Simulation summary

ZnSbAs (P2_13), at a pressure of 1 GPa
functional: GGA-PBEsol
volume: 21 Å³ per atom

Zn2Pb3S3Se2 (Imm2)
functional: GGA-PBEsol
volume: 23 Å³ per atom